First-principles data

According to B3LYP-D4/C-PCM, the first saddle point on the reaction path for W–O bond rupture by HF in water-solvated WO2(OH)-OWO2OH (cluster model for WO3) (4 further explicit waters, etchant at 1 mol/L, a path on which the metal first binds the new group; at this point: W-F forms and 2 H transfers) has a W-O bond distance (bond to the leaving group) of 1.907 Å, an absolute value of the imaginary frequency of 90 cm-1, a forming W–F bond distance of 2.465 Å and an entering group–reaction centre–leaving group angle of 77 deg.
According to ωB97X-D3(BJ), the reaction of W(CH3)4(OH)2 with H2O to form W(CH3)3(OH)3 and CH4 in the gas phase has a length of the new tungsten–oxygen bond in the first reaction product of 1.88 Å, a MBO(W–O) for the new bond in the first product of 1.17, a Hirshfeld stockholder charge on the first product's tungsten atom of 0.74 e, a length of the newly formed H–C bond in the second product of 1.10 Å and a H-C Mayer BO (bond formed, product 2) of 1.00.
At the ωB97X-D3(BJ) level, the reaction of W(CH3)6 with HCOOH to form W(HCOO)(CH3)5 and CH4 in the gas phase shows a length of the new tungsten–oxygen bond in the first reaction product of 2.25 Å, a MBO(W–O) for the new bond in the first product of 0.96, a Hirshfeld stockholder charge on the first product's tungsten atom of 0.65 e, a length of the newly formed H–C bond in the second product of 1.10 Å and a H-C Mayer BO (bond formed, product 2) of 1.00.